Task: estimate the GAM result for the (110) surface plane of Cs₂ScAgF₆ [Fm3̄m] (12.6 Å thick film).
Answer: ionization energy 6.41 eV

Q: What does DFT (PBEsol) give for the (100) surface plane of ordered PbS₀.₂₅Se₀.₇₅ [P2₁/m] (8.6 Å thick film)?
A: The ionization energy is 4.62 eV.

Q: What does HISS+SOC give for the (100) surface plane of Ba₂Cu₂Cd₂S₅ [C2/m] (6.6 Å thick film)?
A: The ionization energy is 4.39 eV.

Task: estimate the HSE06 hybrid DFT result for a 2D sheet of V₂CdCl₆ [C2/m] (2L) (remark: not the ground state).
Answer: ionization energy 6.44 eV

Task: estimate the r2SCAN+D3(BJ) result for the (100) surface plane of Sc₃AuO₆ [P1̄] (6.4 Å thick film).
Answer: ionization energy 6.15 eV

Q: What does HSE06 hybrid DFT give for the (001) surface of InAs [P42/mnm] (6.5 Å film)?
A: The ionization energy is 5.22 eV.
Measurements on InAs (F-43m) find an ionisation energy of 5.31 eV (photothreshold).

Task: estimate the mBEEF result for the neutral V_Se defect (next to 1 As) in a sheet of AsSe₂ (30-atom supercell) (remark: doubtful).
Answer: ionization energy 5.46 eV

Task: estimate the r2SCAN meta-GGA result for the (101̄1) surface plane of ilmenite-type ZnGeO₃ (4.1 Å thick film).
Answer: ionization energy 6.76 eV

Task: estimate the DFT (PBEsol) result for the (311) surface plane of alpha-Sn (H-passivated thin film, t = 5.9 Å).
Answer: ionization energy 5.02 eV

Q: What does HSE06 hybrid DFT give for the (010) surface plane of BaCaCdPAs [Cmc2₁] (8.6 Å thick film)?
A: The ionization energy is 2.53 eV.

Task: estimate the HSE06 hybrid DFT result for the (010) surface plane of ordered Sc₀.₅In₀.₅N [Pmc2₁] (12.2 Å thick film).
Answer: ionization energy 5.72 eV

Task: estimate the vdW-DF-cx result for a sheet of Sb4S3Te3 [P2/m] (1 layer).
Answer: ionization energy 5.06 eV

Task: estimate the HSEsol+SOC result for the (112̄0) surface plane of ordered In₀.₅Al₀.₅P₀.₅Sb₀.₅ [R3m] (10.5 Å thick film).
Answer: ionization energy 5.01 eV

Task: estimate the r2SCAN+D3(BJ)-ATM+SOC result for the (100) surface of In2PSb [C2] (4.4 Å film).
Answer: ionization energy 5.27 eV

Task: estimate the AM05 result for the (110) surface plane of ZrGeO₄ [I4₁/amd] (4.7 Å thick film).
Answer: ionization energy 7.48 eV

Task: estimate the HSE06 hybrid DFT result for the (010) surface plane of Mg₂C₃ [C2/m] (9.3 Å thick film).
Answer: ionization energy 4.60 eV

Task: estimate the r2SCAN meta-GGA result for the (001) surface plane of YScN₂ [I4₁/amd] (9.3 Å thick film).
Answer: ionization energy 3.33 eV

Task: estimate the rev-vdW-DF2 result for a 2D sheet of In₃Ga₃Se₄Te₂ [Cm] (2L) (remark: doubtful).
Answer: ionization energy 5.43 eV

Q: What does DFT-LDA give for a 2D sheet of At₂Br [C2] (4L)?
A: The ionization energy is 6.17 eV.

Q: What does r2SCAN meta-GGA give for the (101̄0) surface plane of Ga₃Al₂SbN₃As₃ [P31m] (15.4 Å thick film)?
A: The ionization energy is 4.52 eV.

Task: estimate the AM05 result for the (001) surface plane of trirutile ZnTa₂O₆ (13.7 Å thick film).
Answer: ionization energy 7.02 eV

Task: estimate the OFR2 result for the (100) surface plane of NaMg₂AlS₄ [I4̄2m] (15.0 Å thick film).
Answer: ionization energy 5.87 eV

Task: estimate the DFT-LDA result for the (010) surface plane of BeZn₂S₃ [Imm2] (16.5 Å thick film).
Answer: ionization energy 6.17 eV

Task: estimate the HSE06 hybrid DFT result for the (112̄0) surface plane of KBiSTe [R3m] (4.3 Å thick film).
Answer: ionization energy 4.92 eV

Task: estimate the r2SCAN+D4 result for the (010) surface of In2Ga3AsSb4 [Imm2] (4.4 Å film).
Answer: ionization energy 4.89 eV

Q: What does r2SCAN+SOC give for the (100) surface plane of Sr₂Sb₂Te [I4/mmm] (4.3 Å thick film)?
A: The ionization energy is 3.81 eV.

Task: estimate the DFT-LDA result for the (10-10) surface of hexagonal Na3P [P63/mmc] (4.3 Å film).
Answer: ionization energy 2.45 eV

Q: What does r2SCAN meta-GGA give for a 2D sheet of HfSn₂S₃Se₃ (remark: doubtful)?
A: The ionization energy is 6.33 eV.

Task: estimate the DFT-LDA result for the (110) surface plane of Pb₄SnSe₅ [C2/m] (8.1 Å thick film).
Answer: ionization energy 4.92 eV

Q: What does DFT (PBEsol) give for the (010) surface plane of CsCl₂ [C2/m] (7.1 Å thick film)?
A: The ionization energy is 5.10 eV.

Task: estimate the HSEsol result for a 2D sheet of Te₂Se [R3m] (2L) (remark: doubtful).
Answer: ionization energy 6.00 eV

Q: What does rMGGAC give for a (010) film of TlF (about 9 Å thick, with Cs for the outermost Tl)?
A: The ionization energy is 4.03 eV.